Computed values

With r²SCAN+rVV10, we obtain for the etch step (*N)Si(OH)3 + HCOOH(g) → *NH + Si(OCHO)(OH)3(g) (HCOOH breaking the last Si-N back bond; once the site has reacted with 2 H2O) on β-Si3N4(0001) with a NH2 coverage of 6.0 nm⁻² and a NH coverage of 6.0 nm⁻² (surface area of 1.50 nm² per cell) a r(N–H) for the newly formed bond, product of 1.01 Å.